Computed values

Within ωB97M-V/SMD//B3LYP-D4 with no outer waters, the aqueous species TaO(C9H6NO)(OH)3⁻ (distorted octahedral, singlet, ligand bound by 1 phenolic O and 1 ring N; ligand, in any protonation state: 8-hydroxyquinolinate) is found to have a partial charge on Ta from IAO population analysis of 1.85 e, an intrinsic atomic orbital charge on the 8-hydroxyquinolinate ligand of -0.47 e, an average IAO charge per hydroxide ligand of -0.51 e, a net charge on the oxo O atom from IAO population analysis of -0.87 e and a charge of the most positive hydrogen atom in the intrinsic atomic orbital basis of 0.392 e.